DFT results

- an O vacancy with added S near the interface of amorphous SiO2 on amorphous InGaZnO4 (model 2), 0.5 Å into the amorphous InGaZnO4 from interface 2: HSE06 hybrid DFT (remark: one site in one model; shallow levels aren't counted) thermodynamically stable charge state with EF at the valence band maximum of amorphous InGaZnO4 1 e, charge state of lowest formation energy at the conduction band minimum of amorphous InGaZnO4 0.00 e